DFT results

optB86b-vdW predicts that monoclinic ordered HfTe1.5Se1.5 (Pm) (remark: doubtful: it includes the strain energy of another functional's geometry) has an enthalpy of mixing ΔH_mix from the P-1 end members HfTe3 and HfSe3 of 5.756 meV/atom.